Calculated properties

According to r²SCAN, Hf₂ZrNi₄Bi₂Sb₂ in I-42m, tetragonal (600 K) has a median phonon MFP for thermal transport of 46 nm, a median heat-carrier speed of 2.3 km/s and a median τ of heat-carrying phonons of 18 ps. According to r²SCAN, La6WO12 in R-3 has a maximum phonon frequency of 761 cm⁻¹, a DOS-weighted average phonon frequency ωav of 286 cm⁻¹, a first-moment Debye temperature of 549 K, a widest phononic band gap of 121 cm⁻¹, a zero-point energy (ZPE) of 53.3 meV/atom and an isochoric specific heat capacity (298 K) of 0.326 J/g·K. At the r2SCAN+rVV10 and r2SCAN level, BaAsSe₂ in C2, monoclinic shows a Raman shift of the strongest line of 228 cm⁻¹, a percent of the area under the Raman spectrum due to the strongest band of 23, a Raman efficiency of the strongest peak of 14000 ×10⁻⁹ per cm per sr, a combined scattering efficiency of all Raman-active modes of 59000 ×10⁻⁹ per cm per sr and an average electronic dielectric constant of 7.03. According to r²SCAN, CuSeO4·H2O in P-1 has a ΔHf of -0.8 eV atom⁻¹. According to r2SCAN+U, BiMnSbO₆ in P-31c, trigonal (300 K) has a lattice thermal conductivity along the a axis of 6.3 W/mK, a b-axis lattice thermal conductivity of 6.3 W/mK and a c-axis lattice thermal conductivity of 4.7 W/mK. At the r2SCAN+rVV10 level, VO(PO₄) in P4/n, tetragonal (remark: without LO-TO splitting) shows a highest optical phonon frequency at Γ of 1128 cm⁻¹. According to r2SCAN with spin–orbit coupling, free holes in Cs₂SiSe₄ in C2/m, monoclinic has a largest ratio of power factor to scattering time at 300 K of 11 ×10¹⁰ W/(m K² s), a largest ratio of power factor to scattering time at 600 K of 15 ×10¹⁰ W/(m K² s) and a largest ratio of power factor to scattering time at 900 K of 16 ×10¹⁰ W/(m K² s). At the r²SCAN level, ordered Ga₀.₇₅Al₀.₂₅N in P-43m, cubic (600 K) shows a frequency ω at which the normalized cumulative κL of 100 nm grains reaches 50% of 141 cm⁻¹ and a frequency ω at which the normalized cumulative κL of 100 nm grains reaches 90% of 231 cm⁻¹.